| formula | space group | case | theory | remark | result |
|---|---|---|---|---|---|
| Ag3BaSb2 | C2/m | (100) face, slab thickness = 7.9 Å | DFT-LDA | doubtful: it includes the strain energy of another functional's geometry | specific surface energy 0.87 J m-2 |
| Al5GaP4As2 | P3m1 | neutral phosphorus vacancy defect (site 4 of 4), supercell size: 36 atoms | HSE06 hybrid DFT | doubtful | calculated largest Eg near the Fermi energy 0.761 eV; total spin moment ms of the cell 1 μB |
| chalcopyrite SnCdAs2 | I-42d | selenium-for-cadmium substitution, sublattice concentration 1/8 | HSE06 hybrid DFT | doubtful | total spin moment ms of the cell 0.000 μB; largest single-site spin moment (m_max) 0.000 μB |
| Hf3Ir2RhAl3 | P-62m | (10-10) surface, 18.6 Å film | r2SCAN meta-GGA | - | near-Fermi-level density of states (DOS, window half-width ≈ 0.2 eV) 0.576 states/eV per atom |